intermetallic TiCu₂Ag₆ (space group Immm) by PBEsol+DMFT -> largest lasting moment of a d shell in the paramagnet 0.964 μB, largest instantaneous moment of a d shell 1.863 μB, mass enhancement of the quasiparticles 1.528
SrPbSe2 (space group P4/mmm), (110) surface, 12.3 Å film by r2SCAN+SOC -> ionization energy 4.35 eV
ZrPtPdIn (space group F-43m), (110) surface, 9.3 Å film by mBEEF (remark: doubtful: it includes the strain energy of another functional's geometry) -> surface energy 1.29 J/m2
intermetallic Fe₃Al₄ (100) surface (space group I4/mmm), 4.5 Å film by HISS (remark: doubtful: the cells may be in different spin or electronic states, so their differences needn't come from the stated change) -> work function 3.97 eV
intermetallic La₂Cu₃Ga₆ (101̄0) surface (space group P6̄2m), 6.6 Å film by DFT-r2SCAN -> density of states within about 0.2 eV of the Fermi level 0.716 states/eV per atom
Pd3Au3InSb (space group Pm) by MS1 -> density of states within about 0.4 eV of the Fermi level 0.414 states/eV per atom, energy of mixing from Pd6InSb and Au6InSb in the P-6m2 structure -33.75 meV/atom
tantalum molybdenum nitride (TaMoN) (space group P4/nmm), vanadium at the Ta position, 1 in 8 by PET-MAD-S 1.6 (machine-learned potential) -> substitution energy 0.31 eV
PtCu6Zn (space group P4/mmm), neutral Cu vacancy (site 2 of 2), 32-atom cell by DFT-HSE06 -> density of states within about 0.4 eV of the Fermi level 0.223 states/eV per atom
MgPb4S5 (space group C2/m), Al substituting for Pb (site 1 of 2), 1 in 12 by r2SCAN+rVV10 -> substitution energy 0.06 eV
potassium scandium selenide (KScSe₂) (space group R3m), (112̄0) surface, 9.8 Å film by optB88-vdW -> ionization energy 4.46 eV
intermetallic Y₂CoZn (110) surface (space group Fm3̄m), 9.6 Å film by DFT-PBEsol -> work function 3.23 eV
CuSr₂Ge₂O₇ (100) surface (space group P4̄2₁m), 12.4 Å film by DFT-HSE06 -> electron affinity 2.64 eV
intermetallic NbMo₆ (space group R3̄m) by DFT-r2SCAN -> lattice constant a 4.487 Å, lattice constant c 19.23 Å, density 9.935 g/cm³, mean distance to the nearest neighbour 2.722 Å, shortest distance between two atoms 2.703 Å
magnesium copper phosphide (MgCu₄P₂) (space group P4₂/mnm) by DFT-PBEsol -> energy of formation -0.26 eV/atom
intermetallic Nb₂MoRu₄Ag (space group P4/mmm), Cu at the Ag position (Cu_Ag), 1 in 4 by DFT-r2SCAN -> substitution energy -0.80 eV
beryllium zinc tin arsenide (BeZnSn₂As₄) (space group I4̄2m), (100) surface, 5.8 Å film by DFT-PBEsol -> work function 4.56 eV
intermetallic YbCu₄Al₈ (space group Immm) by r2SCAN+SOC -> density of states within about 0.4 eV of the Fermi level 0.686 states/eV per atom
zinc hafnium oxide (Zn₂HfO₄) (space group Pbam) by r2SCAN+rVV10 (remark: doubtful: it includes the strain energy of another functional's geometry) -> energy of formation -2.59 eV/atom
strontium niobium nitride (Sr₂NbN₃) (space group C2/c), (001) surface, 18.7 Å film by r2SCAN+SOC -> electron affinity 1.82 eV
TiSn4S5Se5 (space group Cm) by HSE06+D3(BJ) -> theoretical band gap 0.93 eV
ZrPd2Sb (space group P63/mmc), Ga substituting for Sb, 1 in 8 by DFT-HSE06 -> substitution energy -0.20 eV
intermetallic Y₄Hf₄Zn₇Cd (space group I4/mmm), close pair by DFT-r2SCAN -> shortest distance between the two Cd atoms 3.108 Å
nickel ruthenium silicide (NiRu₂Si₂) (space group Pmma) by DFT-r2SCAN -> volume 13.6 Å³/atom
intermetallic Y₆FeIn₂ (space group P6̄2m) by DFT-HSE06 -> density of states within about 0.4 eV of the Fermi level 0.641 states/eV per atom, spin polarisation near the Fermi level 17.01 %, largest spin moment on one atom 2.946 μB
intermetallic TiV₄W (space group F4̄3m), Hf at the vanadium position (Hf_V), 1 in 16 by DFT-PBEsol -> density of states within about 0.4 eV of the Fermi level 1.228 states/eV per atom
ordered NaCl₀.₈Br₀.₂ (010) surface (space group C2/m), 8.0 Å film by r2SCAN+D3(BJ) (remark: doubtful: it includes the strain energy of another functional's geometry) -> surface energy 0.46 J/m2
scandium titanium nitride (ScTi₅N₆) (space group C2/m), neutral N vacancy defect (Vac_N) (site 1 of 2), 36-atom cell by DFT-r2SCAN -> density of states within about 0.4 eV of the Fermi level 0.391 states/eV per atom
intermetallic V₃WMo₄ (space group P4/mmm), neutral W vacancy defect (Va_W), 32-atom cell, from the pure elements by DFT-r2SCAN -> defect formation energy 3.93 eV
indium gallium aluminum nitride (In₃GaAl₄N₈) (space group P3m1) by r2SCAN+rVV10 -> theoretical widest gap near the Fermi level 0.613 eV, theoretical gap between filled and empty levels 0.613 eV
Mg2Sc2Pd3Pt9 (space group I4/mmm) by HSEsol -> volume 15.0 Å³/atom
Ag3AuS2 (space group Ibam), (010) surface, 19.0 Å film by r2SCAN+D3(BJ)-ATM -> electron affinity 3.62 eV
Zn₆Sc₄SiGe (space group Fmm2) by vdW-DF-C09 -> energy of formation -0.57 eV/atom